Computed values

DFT-r2SCAN gives Co substituting for Ru at the Σ7 (321)[-111] symmetric tilt grain boundary in CsCl-type RuAl (1.0 solute atoms per nm²) (remark: the functionals differ on the solute's moment) a moment on the Co solute atom of 1.30 μB. DFT (LDA) gives a NiAl bicrystal (CsCl structure type) with Ni atoms replaced by Co at its Σ9 (221)[1-10] symmetric tilt boundary (with 1.35 solute atoms per square nanometre) (remark: a lower structure may exist; the solute's site lies off the boundary plane; the functionals differ on the solute's moment) a moment on the Co solute atom of 0.00 μB. DFT-PBEsol gives Co at the Σ5 (001) twist grain boundary in fcc Ir (substituting for Ir, 2.71 solute atoms per nm²) (remark: the functionals differ on the solute's moment) a moment on the Co solute atom of 1.04 μB.